Calculated properties

Crystal & Case & Method & Remark & Result \\
\hline
clean Cu(111) & one impact of a neutral 5 eV Cl atom, incident along the normal, on a line that passes 0.71 Å from Cu at the top and 1.90 Å from Cu at the top, slab at 0 K & r2SCAN molecular dynamics & one trajectory, not a mean & largest depth attained by Cl along the inward normal from the uppermost host atom (negative above it) -1.27 Å; projectile–Cu distance of closest approach 1.60 Å \\
Cl/Si(100)-(2×1) (two Cl per dimer, one on each atom) & one impact of a neutral 5 eV Cl atom, incident along the normal, on a line that passes 1.91 Å from Si 1.2 Å below the top and 0.14 Å from Si 2.5 Å below the top, slab at 0 K & r2SCAN molecular dynamics & one trajectory, not a mean & largest depth attained by Cl along the inward normal from the uppermost host atom (negative above it) 1.48 Å; projectile–Cl distance of closest approach 2.62 Å; projectile–Si distance of closest approach 1.94 Å; max. recoil KE of any Si slab atom 0.77 eV; max. recoil KE of any Cl slab atom 0.23 eV \\